{"formula": "rhombohedral BaSrAuGe", "sg": "R3m, rhombohedral", "xc": "r2SCAN", "density of electronic states g(E) within roughly 0.2 eV on either side of the Fermi level [states/eV per atom]": 0.704, "average v_F [10⁵ m/s]": 3.012, "unscreened plasma energy averaged over polarisation directions [eV]": 2.391, "ħω_p,ab [eV]": 2.843, "c-axis Drude plasma frequency [eV]": 0.992, "direction-averaged ρλ [10⁻¹⁶ Ω m²]": 31.79}
{"formula": "tetragonal indium monophosphide", "sg": "I4/m, tetragonal", "xc": "LDA", "density of electronic states g(E) within roughly 0.2 eV on either side of the Fermi level [states/eV per atom]": 0.398}
{"formula": "orthorhombic TaPd2", "sg": "Cmcm, orthorhombic", "case": "+1.6% equibiaxial strain in (001)", "xc": "r²SCAN-L", "density of electronic states g(E) within roughly 0.2 eV on either side of the Fermi level [states/eV per atom]": 0.590}
{"formula": "hexagonal SrRhZn", "sg": "P-6m2, hexagonal", "xc": "vdW-DF", "density of electronic states g(E) within roughly 0.2 eV on either side of the Fermi level [states/eV per atom]": 0.364, "average v_F [10⁵ m/s]": 6.661}
{"formula": "hexagonal Ir2Te", "sg": "P63/mmc, hexagonal", "xc": "HISS", "density of electronic states g(E) within roughly 0.2 eV on either side of the Fermi level [states/eV per atom]": 0.492}
{"formula": "Sn2Cd2SeTe3", "sg": "R3m", "xc": "r²SCAN+rVV10", "density of electronic states g(E) within roughly 0.2 eV on either side of the Fermi level [states/eV per atom]": 0.181}
{"formula": "monoclinic HfTi4Mn", "sg": "C2/m, monoclinic", "case": "-2.4% equibiaxial strain in (001)", "xc": "HSE06", "density of electronic states g(E) within roughly 0.2 eV on either side of the Fermi level [states/eV per atom]": 0.447, "strain-induced change in total energy [meV/atom]": 18.71, "average in-plane stress (tensile positive) [GPa]": -7.681}
{"formula": "cubic HfMnIrRh", "sg": "F-43m, cubic", "xc": "HSE06", "density of electronic states g(E) within roughly 0.2 eV on either side of the Fermi level [states/eV per atom]": 0.189, "spin polarization P close to the Fermi level [%]": 83.48, "Hill-averaged shear modulus G_H [GPa]": 82.26, "isotropic Young's modulus in the Voigt–Reuss–Hill (VRH) scheme [GPa]": 217.0, "stiffness matrix element C11 [GPa]": 264.8, "stiffness matrix element C12 [GPa]": 167.8}
{"formula": "tetragonal Ti5Rh4Al", "sg": "P4/mmm, tetragonal", "xc": "HSE06", "density of electronic states g(E) within roughly 0.2 eV on either side of the Fermi level [states/eV per atom]": 0.790}
{"formula": "orthorhombic Ta3Cr", "sg": "Immm, orthorhombic", "case": "in the V3Cr lattice", "xc": "PBEsol", "density of electronic states g(E) within roughly 0.2 eV on either side of the Fermi level [states/eV per atom]": 0.713, "average v_F [10⁵ m/s]": 5.787}
{"formula": "tetragonal Sc4SiSe3", "sg": "I4/mmm, tetragonal", "case": "[100] axis strained by +2%, remaining dimensions unchanged", "xc": "r2SCAN", "density of electronic states g(E) within roughly 0.2 eV on either side of the Fermi level [states/eV per atom]": 0.422, "strain-induced change in total energy [meV/atom]": 4.889, "tension-positive uniaxial stress [GPa]": 3.618}
{"formula": "cubic LaYPd2", "sg": "Fm-3m, cubic", "xc": "HSE06", "density of electronic states g(E) within roughly 0.2 eV on either side of the Fermi level [states/eV per atom]": 0.562, "average v_F [10⁵ m/s]": 6.398}
{"formula": "tetragonal TiRh2Ga", "sg": "I4/mmm, tetragonal", "xc": "WC", "density of electronic states g(E) within roughly 0.2 eV on either side of the Fermi level [states/eV per atom]": 0.315, "average v_F [10⁵ m/s]": 5.583}
{"formula": "tetragonal ZrTiZn2Si4", "sg": "P4mm, tetragonal", "xc": "BLYP", "density of electronic states g(E) within roughly 0.2 eV on either side of the Fermi level [states/eV per atom]": 0.366}
{"formula": "orthorhombic Ge7C", "sg": "Amm2, orthorhombic", "xc": "HISS", "density of electronic states g(E) within roughly 0.2 eV on either side of the Fermi level [states/eV per atom]": 0.036}
{"formula": "BaScZn2Ge2", "sg": "P-3m1", "xc": "vdW-DF3-opt2", "density of electronic states g(E) within roughly 0.2 eV on either side of the Fermi level [states/eV per atom]": 0.610}
{"formula": "TaV2 Laves phase", "sg": "Fd-3m, cubic", "case": "(111) plane strained biaxially by +1.6%, remaining dimensions unchanged", "xc": "HISS", "density of electronic states g(E) within roughly 0.2 eV on either side of the Fermi level [states/eV per atom]": 1.127, "strain-induced change in total energy [meV/atom]": 10.37, "average in-plane stress (tensile positive) [GPa]": 6.942}
{"formula": "orthorhombic tin monotelluride", "sg": "Pnma, orthorhombic", "case": "(100) plane strained biaxially by -3%, remaining dimensions unchanged", "xc": "MGGAC", "density of electronic states g(E) within roughly 0.2 eV on either side of the Fermi level [states/eV per atom]": 0.038}
{"formula": "Hf2MoIn", "sg": "P4/mmm", "case": "at 2 GPa", "xc": "optB86b-vdW", "density of electronic states g(E) within roughly 0.2 eV on either side of the Fermi level [states/eV per atom]": 0.560, "average v_F [10⁵ m/s]": 4.260}
{"formula": "orthorhombic CrNbC2", "sg": "Pmm2, orthorhombic", "xc": "optB86b-vdW", "density of electronic states g(E) within roughly 0.2 eV on either side of the Fermi level [states/eV per atom]": 0.803, "average v_F [10⁵ m/s]": 2.599}
{"formula": "trigonal Sn2Ge3C", "sg": "P3m1, trigonal", "case": "(10-10) plane strained biaxially by +2.4%, remaining dimensions unchanged", "xc": "r2SCAN", "density of electronic states g(E) within roughly 0.2 eV on either side of the Fermi level [states/eV per atom]": 0.109, "strain-induced change in total energy [meV/atom]": 13.63, "average in-plane stress (tensile positive) [GPa]": 3.812}
{"formula": "orthorhombic Y2PtSi", "sg": "Amm2, orthorhombic", "xc": "LDA", "density of electronic states g(E) within roughly 0.2 eV on either side of the Fermi level [states/eV per atom]": 0.670, "average v_F [10⁵ m/s]": 3.013}
{"formula": "tetragonal Zr5Li", "sg": "P4/mmm, tetragonal", "xc": "r2SCAN", "density of electronic states g(E) within roughly 0.2 eV on either side of the Fermi level [states/eV per atom]": 1.099}
{"formula": "CoNiCuAl2", "sg": "P3m1", "xc": "PBEsol", "density of electronic states g(E) within roughly 0.2 eV on either side of the Fermi level [states/eV per atom]": 0.572}